Simulation summary

We ran r2SCAN+rVV10 on Ca5LaTe6 [C2/m] and found that its formation energy is -1.88 eV/atom.

We ran DFT (r2SCAN) on La$_5$Pb$_3$Zn [P6$_3$/mcm, No. 193] and found that its formation energy is -0.69 eV/atom.